| Crystal | Space group | Method | Result |
|---|---|---|---|
| Sc3Ge | P42/n | r2SCAN, from the Fermi surface | mean free-carrier plasma frequency ω_pl 1.29 eV |
| CuPtO2 | No. 47 | DFT (r2SCAN) | highest magnetic moment on any atom 0.40 μ_B; magnetization 0.00 T; magnitude of the spin polarization at the Fermi level 0.00 %; energetic preference for ferromagnetism over the lowest-lying alternative ordering -11 meV per magnetic atom |
| ordered Ba0.75Ca0.25Si2 (10-10) surface | No. 155 | DFT (r2SCAN) | surface formation energy 0.71 J/m² |
| Li2In5 | No. 127 | phonons alone in r2SCAN, at 300 K | electron λ_mfp (300 K, r2SCAN) 6.2 nm |